{"compound": "As3Ge5Pt8Se8", "space_group": "P1", "system": "(001) surface plane", "method": "the study of adsorption in HSE06 (starting from r²SCAN's structures)", "adsorption energy E_ads of S at the HSE06 level [eV]": -0.26}
{"compound": "V8Fe23CuB32", "space_group": "Pmm2", "system": "no spin", "method": "r²SCAN", "heat of formation [eV/atom]": -0.3}
{"compound": "La2EuZnO5", "space_group": "I4/mcm", "method": "r²SCAN", "remark": "the magnetic order is undecided", "maximum atomic magnetic moment μ_max [μ_B]": 6.83, "magnetisation μ_0M [T]": 0.62, "energy of the lowest non-ferromagnetic order relative to the ferromagnetic state [meV per magnetic atom]": -3}
{"compound": "BCo6P3Pt18", "space_group": "P4/mmm", "method": "r²SCAN", "incompressibility [GPa]": 233}
{"compound": "Os2ScZr", "space_group": "Fm-3m", "system": "(100) surface plane", "method": "r²SCAN", "γ_surf [J/m²]": 2.8}
{"compound": "InN", "space_group": "F-43m", "system": "(110) surface", "method": "r²SCAN+rVV10", "E_vac − E_VBM [eV]": 5.3}
{"compound": "GaPdY2", "space_group": "P21/m", "system": "(10-1) surface plane", "method": "r²SCAN", "γ_surf [J/m²]": 1.0}
{"compound": "Sn2SeS", "space_group": "Pmc21", "method": "HSE", "theoretical energy band gap [eV]": 0.9}